DFT results

Q: What does r²SCAN give for RhSeF [P63mc]?
A: The shear modulus is 20 GPa and the E-modulus is 52 GPa.

Q: What does r²SCAN give for RuCoVSi [P4/nmm]?
A: The shear modulus is 115 GPa and the E-modulus is 301 GPa.